compound & case & theory & remark & relaxation energy in charge state +1, from the equilibrium geometry of charge state 0 [eV] & S (q = +1, from the q = 0 geometry) \\
\hline
m-HfO₂ & magnesium substitutional on hafnium, net spin moment: 1 μB for charge +1, 0 μB for charge 0 & HSE06 & the same atoms are lower as another defect; from an extrapolated curve; such values missed their lab check & 0.98 & 25 \\